Simulation summary

| crystal | system | method | remark | result |
|---|---|---|---|---|
| the aqueous cleavage of the Si-Si bond of Si(OH)3-SiH3 (a cluster model of silicon) by HF2⁻ with NH4⁺ | 3 further explicit waters, etchant at 1 mol/L, its parts already together, associative path | PBE0-D3(BJ)/SMD//B3LYP-D4 | this method missed its lab check | Δ‡G at 25 °C (greatest increase from the reactants or any preceding local minimum) 81.7 kJ/mol; log10 of the Eyring rate constant per bond (s⁻¹) at 25 °C and 1 M preassociated etchant -1.5 |
| attack of OH⁻, accompanied by N(CH3)4⁺, that cleaves the Si–Ge bond of Si(GeH3)(OH)2-GeH3 (a molecular model of SiGe) in water | associative route in 1 M pre-associated etchant with 3 extra explicit solvent waters | LC-ωPBE-D3(BJ)/SMD//B3LYP-D4 | this method missed its lab check; ωB97M-V's barriers for Ge and SiGe are far above those from measured etch rates | Δ‡G at 25 °C (greatest increase from the reactants or any preceding local minimum) 54.4 kJ/mol; log10 of the Eyring rate constant per bond (s⁻¹) at 25 °C and 1 M preassociated etchant 3.3 |
| the aqueous cleavage of the B-O bond of B(OH)2-OSi(OH)3 (a cluster model of borosilicate glass) by HF with H3PO4 | 3 further explicit waters, etchant at 1 mol/L, its parts already together, an alternative to the lowest path found, associative path | ωB97M-V/C-PCM//B3LYP-D4 | this method missed its lab check | Δ‡G at 25 °C (greatest increase from the reactants or any preceding local minimum) 72.4 kJ/mol |
| aqueous reaction of water with the InP model cluster In(OH)2(H2O)-PH2 that breaks the In–P bond | pure-water hydrolysis, 3 explicit water molecules added | ωB97M-V/C-PCM//B3LYP-D4 | this method missed its lab check; rough, as its top isn't a saddle; the metal has fewer neighbors than in many solids, so may react far more easily than its film; the metal may hold too few waters; ωB97M-V's barriers on metals are below measured ones | Δ‡G at 25 °C (greatest increase from the reactants or any preceding local minimum) 119.1 kJ/mol; per-bond log10 TST rate (rate in s⁻¹) in water alone at T = 25 °C -8.1 |
| HO2⁻-mediated Ge–Ge bond oxidation of the Ge model cluster GeH(GeH3)(OH)–GeH3 in water | 3 additional explicit water molecules, 1 M etchant, single-step oxidation | ωB97M-V/SMD//B3LYP-D4 | this method missed its lab check; ωB97M-V's barriers for Ge and SiGe are far above those from measured etch rates | Δ‡G at 25 °C (greatest increase from the reactants or any preceding local minimum) 82.4 kJ/mol; log10 of the pseudo-first-order Eyring rate constant per bond in s⁻¹ at 25 °C and 1 mol/L etchant -1.6; decimal logarithm of the second-order Eyring rate coefficient per bond in dm³ mol⁻¹ s⁻¹ at 25 °C and infinite dilution -1.6 |
| H3O⁺-assisted hydrolysis of Ga(OH)2(H2O)–PH2 (a cluster mimicking GaP) at the Ga–P bond in water | 1 further explicit water, etchant at 1 mol/L, hydrolysis | LC-ωPBE-D3(BJ)/SMD//B3LYP-D4 | this method missed its lab check; the metal has fewer neighbors than in many solids, so may react far more easily than its film; the metal may hold too few waters; with so few waters the separated reactants lie too high, so the etchant seems too reactive; ωB97M-V's barriers on metals are below measured ones | Δ‡G at 25 °C (greatest increase from the reactants or any preceding local minimum) 49.0 kJ/mol; log10 of the pseudo-first-order Eyring rate constant per bond in s⁻¹ at 25 °C and 1 mol/L etchant 4.2 |
| attack of F⁻(aq) that cleaves the Y–O linkage in Y(OH)2(H2O)–OSi(OH)3 (a molecular model of yttrium silicate) | extra explicit waters: 3, etchant: 1 M, path: new group binds to the metal first | ωB97M-V/C-PCM//B3LYP-D4 | this method missed its lab check; rough, as its top isn't a saddle; the metal has fewer neighbors than in many solids, so may react far more easily than its film; the metal may hold too few waters; ωB97M-V's barriers on metals are below measured ones; forms with a further bridge, which can be much lower, were left out | Δ‡G at 25 °C (greatest increase from the reactants or any preceding local minimum) 62.2 kJ/mol; log10 of the pseudo-first-order Eyring rate constant per bond in s⁻¹ at 25 °C and 1 mol/L etchant 1.9 |
| the aqueous cleavage of the Si-O bond of Si(OSi(OH)3)(OH)2-OSi(OH)3 (a cluster model of SiO2) by HF2⁻ | 3 further explicit waters, etchant at 1 mol/L, associative path | ωB97M-V/SMD//B3LYP-D4 | this method missed its lab check | Δ‡G at 25 °C (greatest increase from the reactants or any preceding local minimum) 42.6 kJ/mol; log10 of the pseudo-first-order Eyring rate constant per bond in s⁻¹ at 25 °C and 1 mol/L etchant 5.3; decimal logarithm of the second-order Eyring rate coefficient per bond in dm³ mol⁻¹ s⁻¹ at 25 °C and infinite dilution 7.7 |
| aqueous cleavage of the Si-N bond of Si(OSi(OH)3)(OH)2-NHSiH3 (a cluster model of nitride with silica on it) by HF2⁻ | with 3 extra explicit water molecules and 1 M etchant, via an associative route | ωB97M-V/C-PCM//B3LYP-D4 | this method missed its lab check; ωB97M-V's Si-N barriers are far below those from measured etch rates | Δ‡G at 25 °C (greatest increase from the reactants or any preceding local minimum) 47.4 kJ/mol; log10 of the pseudo-first-order Eyring rate constant per bond in s⁻¹ at 25 °C and 1 mol/L etchant 4.5 |
| Si-N bond scission by aqueous H2SO4 in Si(NH2)3-N(SiH3)2 (a model cluster for Si3N4) | with 3 extra waters treated explicitly, 1 mol L⁻¹ preassembled etchant, via an associative path other than the lowest path identified | r2SCAN-D4/SMD//B3LYP-D4 | this method missed its lab check; ωB97M-V's Si-N barriers are far below those from measured etch rates | Δ‡G at 25 °C (greatest increase from the reactants or any preceding local minimum) 71.9 kJ/mol |
| the aqueous cleavage of the Si-H bond of Si(SiH3)(CH3)(OH)-H (a cluster model of silicon with carbon) by HF2⁻ | 3 further explicit waters, etchant at 1 mol/L, associative path | DLPNO-CCSD(T)/CBS//B3LYP-D4 plus ωB97M-V/SMD solvation | this method missed its lab check | Δ‡G at 25 °C (greatest increase from the reactants or any preceding local minimum) 66.1 kJ/mol; log10 of the pseudo-first-order Eyring rate constant per bond in s⁻¹ at 25 °C and 1 mol/L etchant 1.2 |
| the aqueous cleavage of the Si-N bond of Si(NH2)(OH)2-NH2 (a cluster model of silicon nitride) by H3PO4 | 3 further explicit waters, etchant at 1 mol/L, an alternative to the lowest path found, associative path | ωB97M-V/C-PCM//B3LYP-D4 | this method missed its lab check; ωB97M-V's Si-N barriers are far below those from measured etch rates | Δ‡G at 25 °C (greatest increase from the reactants or any preceding local minimum) 30.1 kJ/mol |
| oxidation of the Ga–N bond in the GaN cluster model Ga(OH)2(H2O)-NH2 by H2O2 in aqueous solution | microsolvated by 3 additional H2O, c(etchant) = 1 mol/L, oxidation in multiple steps | r2SCAN-D4/SMD//B3LYP-D4 | this method missed its lab check; the metal has fewer neighbors than in many solids, so may react far more easily than its film; the metal may hold too few waters; ωB97M-V's barriers on metals are below measured ones | Δ‡G at 25 °C (greatest increase from the reactants or any preceding local minimum) 106.7 kJ/mol; log10 of the pseudo-first-order Eyring rate constant per bond in s⁻¹ at 25 °C and 1 mol/L etchant -5.9 |
| aqueous-phase germanium–silicon bond oxidation of Ge(SiH3)(OH)2-SiH3 (a model cluster for SiGe) with H2O2 as the oxidant and F⁻ present | 3 additional explicit water molecules, 1 M preassociated etchant, stepwise oxidation | ωB97M-V/C-PCM//B3LYP-D4 | this method missed its lab check; ωB97M-V's barriers for Ge and SiGe are far above those from measured etch rates | Δ‡G at 25 °C (greatest increase from the reactants or any preceding local minimum) 70.2 kJ/mol; log10 of the Eyring rate constant per bond (s⁻¹) at 25 °C and 1 M preassociated etchant 0.5 |
| aqueous-phase oxidation of the germanium–silicon bond in GeH2(SiH3)-SiH3 (a model cluster for SiGe) using H2O2 as the oxidant along with NH3 | 3 additional explicit water molecules, 1 M preassociated etchant, stepwise oxidation | ωB97M-V/C-PCM//B3LYP-D4 | this method missed its lab check; the vibrations don't confirm a saddle; ωB97M-V's barriers for Ge and SiGe are far above those from measured etch rates | Δ‡G at 25 °C (greatest increase from the reactants or any preceding local minimum) 85.1 kJ/mol; log10 of the Eyring rate constant per bond (s⁻¹) at 25 °C and 1 M preassociated etchant -2.1 |
| the aqueous cleavage of the Si-O bond of Si(OH)2-O in the ring Si(OH)2O(Si(OH)2O)3 (a cluster model of SiO2) by HF with H3O⁺ | 3 further explicit waters, etchant at 1 mol/L, its parts already together, an alternative to the lowest path found, associative path | PBE0-D3(BJ)/SMD//B3LYP-D4 | this method missed its lab check | Δ‡G at 25 °C (greatest increase from the reactants or any preceding local minimum) 46.7 kJ/mol |
| the aqueous oxidation of the Si-C bond of Si(OH)3-CH3 (a cluster model of a low-k organosilicate) by peracetic acid | 3 further explicit waters, etchant at 1 mol/L, an alternative to the lowest path found, multistep oxidation | LC-ωPBE-D3(BJ)/SMD//B3LYP-D4 | this method missed its lab check; a structure keeps a stray imaginary mode | Δ‡G at 25 °C (greatest increase from the reactants or any preceding local minimum) 190.9 kJ/mol |
| aqueous reaction of water with the SnO2 model cluster Sn(OH)3-OSn(OH)3 that breaks the Sn–O bond | pure-water hydrolysis, 3 explicit water molecules added | ωB97M-V/SMD//B3LYP-D4 | this method missed its lab check; the metal has fewer neighbors than in many solids, so may react far more easily than its film; the metal may hold too few waters; ωB97M-V's barriers on metals are below measured ones; forms with a further bridge, which can be much lower, were left out | Δ‡G at 25 °C (greatest increase from the reactants or any preceding local minimum) 45.2 kJ/mol; per-bond log10 TST rate (rate in s⁻¹) in water alone at T = 25 °C 4.9 |
| Si-C bond-breaking step in wet etching of low-k SiCOH (modeled by the SiF3-CH3 cluster) by aqueous OH⁻ | with 4 extra explicit water molecules and 1 M etchant, via an associative route | r2SCAN-D4/SMD//B3LYP-D4 | this method missed its lab check | Δ‡G at 25 °C (greatest increase from the reactants or any preceding local minimum) 124.1 kJ/mol; log10 of the pseudo-first-order Eyring rate constant per bond in s⁻¹ at 25 °C and 1 mol/L etchant -8.9 |
| Sn–N bond breaking by HF2⁻(aq) in the Sn(OH)3-NHSn(OH)3 cluster model of an oxidized Sn nitride surface | extra explicit waters: 3, etchant: 1 M, path: new group binds to the metal first | r2SCAN-D4/SMD//B3LYP-D4 | this method missed its lab check; the metal has fewer neighbors than in many solids, so may react far more easily than its film; the metal may hold too few waters; ωB97M-V's barriers on metals are below measured ones; forms with a further bridge, which can be much lower, were left out | Δ‡G at 25 °C (greatest increase from the reactants or any preceding local minimum) 60.7 kJ/mol; log10 of the pseudo-first-order Eyring rate constant per bond in s⁻¹ at 25 °C and 1 mol/L etchant 2.2 |
| aqueous cleavage of the Si-Sb bond of SiH2(OH)-SbH2 (a cluster model of antimony-doped silicon) by OH⁻ | 3 extra explicit H2O, [etchant] = 1 M, direct, adduct-free alternative to the lowest pathway found | PBE0-D3(BJ)/SMD//B3LYP-D4 | this method missed its lab check | Δ‡G at 25 °C (greatest increase from the reactants or any preceding local minimum) 64.4 kJ/mol |
| aqueous cleavage of the Si-O bond of SiF2-O in the ring SiF2O(SiH2O)3 (a cluster model of SiO2) by F⁻ | with 3 extra explicit water molecules and 1 M etchant, via an associative route | LC-ωPBE-D3(BJ)/SMD//B3LYP-D4 | this method missed its lab check | Δ‡G at 25 °C (greatest increase from the reactants or any preceding local minimum) 46.0 kJ/mol; log10 of the pseudo-first-order Eyring rate constant per bond in s⁻¹ at 25 °C and 1 mol/L etchant 4.7 |
| HF-assisted Si(OH)3-NHSiH3 + H2O reaction (aqueous Si–N cleavage, silicon nitride cluster model) | with 3 extra explicit water molecules and 1 M etchant, via an associative route | ωB97M-V/C-PCM//B3LYP-D4 | this method missed its lab check; ωB97M-V's Si-N barriers are far below those from measured etch rates | activation free energy at 25 °C (largest rise from the reactants or any earlier minimum, on or off the pathway) 56.4 kJ/mol; log10 of the pseudo-first-order Eyring rate constant per bond in s⁻¹ at 25 °C and 1 mol/L etchant 2.9 |
| Si–O bond cleavage in Si(OH)3-OSiH3 (SiO2 cluster model) by HF with HCl in aqueous solution | associative route in 1 M pre-associated etchant with 3 extra explicit solvent waters | DLPNO-CCSD(T)/CBS//B3LYP-D4 plus ωB97M-V/SMD solvation | this method missed its lab check | Δ‡G at 25 °C (greatest increase from the reactants or any preceding local minimum) 61.8 kJ/mol; log10 of the Eyring rate constant per bond (s⁻¹) at 25 °C and 1 M preassociated etchant 2.0 |